{"formula": "wolframite InTaO4", "sg": "P2/c", "xc": "r2SCAN meta-GGA", "ε_inf": 4.49, "frequency of the lowest-lying optic mode at the zone centre [cm-1]": 108, "ω_max(Γ) with LO–TO splitting [cm-1]": 820}